Calculated properties

Calculations on AlInGe₂O₇ [Imma] with r2SCAN (remark: doubtful: the cell and its end members may not have kept one structure) yield an energy of mixing from In2Ge2O7 and Al2Ge2O7 in the Fd-3m structure of -5.825 meV/atom.